Calculated properties

gas-phase reaction Al(C2H5)2(CH3O) → Al(C2H5)(CH3O)(CH2) + CH3 / CCSD(T)//PBE0-D3(BJ) (remark: not checked against measurements) / 298 K enthalpy of reaction 338.6 kJ/mol
β-Si3N4(0001) with 6.0 NH2 and 6.0 NH per nm², S atom (in CH3O3S, which has no bond to the surface; bonded to 3 O and C; accepting an H bond from N) of reacted MeSO3H (split into CH3O3S (with no bond to the surface) and H (on N)), coverage 0.67 per nm² / r²SCAN ΔSCF on r²SCAN+rVV10 geometries (remark: not checked against measurements; other products may be lower) / EB(S 2p3/2) − EB(S 2p3/2, S bonded to 3 O and C in gas-phase MeSO3H) -3.10 eV / initial-state part of the S 2p3/2 shift (relative to S bonded to 3 O and C in gaseous MeSO3H) -1.87 eV / final-state (screening) part of the S 2p3/2 shift (relative to S bonded to 3 O and C in gaseous MeSO3H) -1.23 eV
electron-impact ion-pair formation from gas-phase PO2F giving PO2⁺ and F⁻ / B2GP-PLYP-D3(BJ)//ωB97X-D3(BJ) (remark: not checked against measurements) / reaction threshold energy from thermochemistry at 0 K 12.42 eV
gas-phase dissociative electron attachment e⁻ + Mo(acac)2 → Mo(acac)⁻ + acac, acac: acetylacetonato / B2GP-PLYP-D3(BJ)//ωB97X-D3(BJ) (remark: not checked against measurements; a ground state's spin is unsure) / reaction threshold energy from thermochemistry at 0 K 5.03 eV
the gas-phase dissociation MoCl5(NCO) → MoCl5 + NCO / B2GP-PLYP-D3(BJ)//ωB97X-D3(BJ) (remark: not checked against measurements) / bond dissociation energy (BDE) at 0 K 2.12 eV
beta-Ga2O3 in C2/m, Cr on Ga's site, charge +2, spin 1/2, on the Ga site with 4 O at a mean 1.84 Å, about Cs symmetry, nucleus: Ga with 4 O at 1.82 to 1.92 Å, 3.06 Å from the atom with the most spin, mean of 2 alike / PBEsol on HSE06 geometries (remark: the isotropic part lacks core polarization) / A_iso(⁶⁹Ga) 67.2 MHz / dipolar hyperfine coupling T(⁶⁹Ga) (A∥ = A_iso + 2T) 4.00 MHz
Ir(PF3)3 adsorbed on Ir(111) / rev-vdW-DF2 (remark: some starts fell apart, so it may be short-lived) / shortest bond from adsorbate Ir to surface Ir 2.69 Å / Ir–P bond distance in the adsorbate 2.22 Å / F–P bond distance in the adsorbate 1.57 Å
amorphous In-Ga-Zn oxide (In:Ga:Zn = 1:1:4), In atom (bonded to 6 O; 2.13 Å from the defect) at an O vacancy holding one H (charge -1; as H on metal; the missing O was bonded to 4 Zn; nearest metals Zn at 1.5 Å, Zn at 1.7 Å, In at 2.1 Å, Zn at 2.7 Å and Zn at 3.3 Å) / r2SCAN (remark: such values missed their lab check, which had only other elements; a learned potential made the glass; it may ionize in a larger cell; metals trap two of the electrons, and in HSE06 such forms are almost never as stable as charge +1) / C_Q (e²qQ/h) of ¹¹⁵In 287 MHz / EFG asymmetry parameter η 0.80
AlCu in C2/m, exchange of a host Al atom with a neighboring Al vacancy, monoclinic cell, β = 125°, initial site 2d (Al), final site 4i (Al, nearest-neighbor distance 2.43 Å, to Cu), separation 2.87 Å, jump vector (0.16, -0.5, -0.04) in units of the lattice vectors / RPBE + a wind-force scattering model (remark: the same calculation in r2SCAN missed its lab check) / wind effective charge–resistivity product K for current along the hop direction (negative if the atom is pushed with the electrons) -83 μΩ-cm
InGaZnO4 (amorphous), O atom (bonded to 2 In and 2 Ga; 2.66 Å from the defect) at an O vacancy holding two H (charge 0; as two H on metals; the missing O was bonded to 3 In and 1 Zn; nearest metals In at 2.1 Å, In at 2.3 Å, Zn at 2.3 Å, In at 2.4 Å and Zn at 2.9 Å) / LAK on r²SCAN geometries (remark: such values missed their lab check; a learned potential made the glass; includes a lasting rearrangement of the glass) / ¹⁷O NMR quadrupolar coupling parameter C_Q 1.70 MHz
the reaction MoO(C6H6)* → MoO* + C6H6* on Mo(321) / rev-vdW-DF2 (remark: this method missed its lab check; no saddle was found on the path) / Ea along the proposed path (from the adsorbed reactant) 0.38 eV
atomic F on the Si-terminated tetragonal WSi2(112) surface, fluorine coverage of 1.2 nm⁻², most stable position / BEEF-vdW on rescaled rev-vdW-DF2 geometries (remark: the same calculation in rev-vdW-DF2 missed its lab check on pure metals) / adsorption energy (F taken from gaseous HF minus ½ H2, negative if exothermic) -1.83 eV
NiAl in Pm-3m, step along [011] on the Al-ended (100) surface, unreconstructed, one layer high, from the vicinal (5 -1 1) surface with terraces 10.1 Å wide, second lowest-energy edge termination in PBEsol at midway chemical potentials, whose least coordinated atom is Al with 6 neighbours, stoichiometric / PBEsol / reduction in step energy per period due to relaxation 159 meV / number of extra broken bonds per step period relative to the terraces (2.98 Å cutoff) 6 / unit cell length along the step edge 4.05 Å / height of the surface step 2.86 Å
bare Cu(111), tetrakis(dimethylamido)hafnium adsorbed on a full inhibitor layer of pivalic acid (bound by tBuCOOH → C5H9O2* + ½ H2; 3.4 per nm²), less one molecule per cell,, 1.48 nm² cell / transition-state theory on rev-vdW-DF2//r²SCAN+rVV10 (remark: not checked against measurements; the inhibitors move aside, over an unknown barrier; with estimated vibrations) / decadic logarithm of the molecular desorption rate constant in s⁻¹ at 150 °C 12.6
RhCl5(H2O)²⁻ (aq), octahedral coordination, spin singlet / B3LYP-D4/C-PCM with 12 explicit outer waters / average Rh–Cl bond length 2.388 Å / ⟨r(Rh–OH2)⟩ 2.126 Å / number of hydrogen bonds donated to outer-sphere water molecules 2 / H-bond count with outer waters (solute as acceptor) 9
the gas-phase dissociative ionization e⁻ + CuO → Cu + O⁺ + 2 e⁻ / CCSD(T)//ωB97X-D3(BJ) (remark: not checked against measurements) / reaction threshold energy from thermochemistry at 0 K 16.34 eV